Computed values

formula & space group & theory & result \\
\hline
Ca$_2$Mg$_3$Zn$_3$Ge$_3$ & #189 & DFT (r2SCAN) & stiffness coefficient c$_{11}$ 120 GPa; stiffness coefficient c$_{12}$ 39.3 GPa; stiffness coefficient c$_{13}$ 17.2 GPa; stiffness coefficient c$_{33}$ 135 GPa; stiffness coefficient c$_{44}$ 37.4 GPa \\
Rh5PtAl6 & Cmmm & DFT (r2SCAN) & stiffness coefficient c$_{11}$ 343 GPa; stiffness coefficient c$_{12}$ 128 GPa; stiffness coefficient c$_{13}$ 182 GPa; stiffness coefficient c$_{22}$ 341 GPa; stiffness coefficient c$_{23}$ 183 GPa; stiffness coefficient c$_{33}$ 245 GPa \\
ScNi$_6$In$_6$ & #71 & DFT (r2SCAN) & stiffness coefficient c$_{44}$ 43.2 GPa; stiffness coefficient c$_{55}$ 62.3 GPa; stiffness coefficient c$_{66}$ 41.8 GPa \\
C$_{15}$H$_{16}$O$_2$S & #2 & r²SCAN+rVV10 & stiffness coefficient c$_{44}$ 7.3 GPa; stiffness coefficient c$_{55}$ 1.5 GPa; stiffness coefficient c$_{66}$ 3.1 GPa; stiffness coefficient c$_{14}$ -1.2 GPa; stiffness coefficient c$_{15}$ -1.1 GPa; stiffness coefficient c$_{16}$ 1.0 GPa \\